{"formula": "AlIn2ScN4", "sg": "Amm2, #38", "case": "neutral In vacancy, 32-atom supercell, referenced to the pure elements", "xc": "r2SCAN", "ΔE_f [eV]": 6.13}
{"formula": "K6MnTe4", "sg": "P63mc", "case": "neutral Te vacancy (7-fold site), 44-atom cell", "xc": "r2SCAN", "net spin magnetisation per cell [Bohr magnetons]": 20, "largest local spin magnetic moment μ_spin [Bohr magnetons]": 4.732}
{"formula": "ZnCd2Mg3Te6", "sg": "P-4m2, #115", "case": "neutral Cd vacancy, 48-atom host supercell", "xc": "PBEsol+D3", "remark": "doubtful", "calculated largest energy gap near the Fermi level [eV]": 1.488}
{"formula": "Bi2Ge3O9", "sg": "P63/m, #176", "case": "As-on-O substitution (next to 1 Ge), substituted fraction x = 1/18", "xc": "HSE06", "lattice parameter a [Å]": 7.200, "length of lattice vector c [Å]": 10.49, "mean dopant–nearest-neighbour distance [Å]": 2.369, "relative change in volume per atom [%]": 8.412}
{"formula": "TiZr2N2", "sg": "C2/m, #12", "case": "neutral N vacancy (next to 2 Ti and 4 Zr), 30-atom supercell, referenced to the pure elements", "xc": "MACE-MPA-0 (machine-learned potential)", "ΔE_f [eV]": 3.85}
{"formula": "InMgCa2O", "sg": "P4/mmm, #123", "xc": "r2SCAN", "bulk modulus B [GPa]": 58}
{"formula": "H6AlO4I", "sg": "C2/c", "case": "Se substituting for I, 1 in 4", "xc": "HSE06", "ΔE_sub [eV]": 2.25}
{"formula": "Zn4SSe3", "sg": "P-43m", "case": "neutral Zn vacancy, 32-atom cell", "xc": "r2SCAN", "average nearest-neighbor outward relaxation at the defect site [Å]": -0.077, "maximum atomic displacement in the host lattice [Å]": 0.108}